Calculated properties

AlB2-type BaGa2 (space group P6/mmm), (11-20) surface, 4.4 Å film | PET-OMAD-S (machine-learned potential) | E_surf 0.65 J m⁻²
Sr3STeSe (space group P2/m, No. 10) | DFT-r2SCAN (remark: doubtful) | conduction-band effective mass 0.38 m0